We ran DD-PBE0 on HSE06 geometries on Na on Mg's site next to Ti on Mg's site in MgO (space group Fm-3m) (charge 0, spin 1/2, about Cs symmetry, nucleus: Na with 6 O at 2.19 to 2.24 Å, part of the defect, 2.97 Å from the atom with the most spin) and found that its quadrupole coupling eQVzz/h of ²³Na is -0.47 MHz and its net spin on the atom (in its Voronoi cell) is 0.001 electrons.